Within r2SCAN+rVV10, K3NaSn3Se8 (P4/nbm) is found to have a bulk modulus B0 of 20 GPa.
Ca3Ni2O7 (Cmc2_1) was studied in r2SCAN+U, where its bulk modulus B0 equals 127 GPa.